Compound & Symmetry & Case & Method & Remark & Result \\
\hline
HfN₃RuZr & No. 164 & - & GGA-PBEsol & doubtful: it includes the strain energy of another functional's geometry & formation energy per atom -1.25 eV/atom \\
Ga₂InS₆Sc & No. 146 & - & WC & - & formation energy per atom -0.96 eV/atom \\
ordered Sr₀.₂₅Ca₀.₇₅F₂ & No. 221 & - & GGA-PBEsol & without LO-TO splitting & top zone-centre optical mode 393 cm^-1 \\
O₃PbRu & No. 221 & at a pressure of 2.5 GPa & GGA-PBE & - & DOS at the Fermi level 0.487 states/eV per atom; spin polarisation of the electronic states near the Fermi level -11.08 %; largest local spin magnetic moment μ_spin 1.175 Bohr magnetons \\